hexagonal ScTiNi intermetallic [P-62m, No. 189], substitutional Hf impurity at the Ti site (Hf_Ti), 1-in-9 replacement
functional: GGA-PBEsol
DOS near EF (about ±0.4 eV): 0.911 states/eV per atom

Ba2Ag4Bi3Sb [C222], Pb substituting for Bi (5-fold site), 1 in 9
functional: LDA
DOS near EF (about ±0.4 eV): 0.367 states/eV per atom